DFT results

Si substituting for Al at the Σ5 (310)[001] symmetric tilt grain boundary in CsCl-type RhAl, one solute atom per 0.84 nm² / RPBE (remark: not checked against measurements) / impurity segregation energy at the most favourable site with respect to a substitutional lattice site in bulk RhAl (negative = exothermic): -0.51 eV